We ran DFT-r2SCAN on an In atom (with a share of the trapped electrons; neighbours O at 2.14, 2.21, 2.33 and 2.42 Å; nearest metal Zn at 2.57 Å; 2.78 Å from the defect) at interstitial H (charge -1; as a hydroxyl; nearest metals Ga at 2.5 Å, Ga at 2.6 Å, Zn at 2.6 Å, In at 2.8 Å and Ga at 2.8 Å) in In-Ga-Zn oxide (amorphous, 1:2:1 metal atomic ratio) (remark: such values missed their lab check, which had only other elements; a learned potential made the glass; it may ionize in a larger cell; metals trap two of the electrons, and in HSE06 such forms are almost never as stable as charge +1) and found that its nuclear quadrupole interaction constant C_Q(¹¹⁵In) is -334 MHz and its electric-field-gradient (EFG) asymmetry η is 0.41.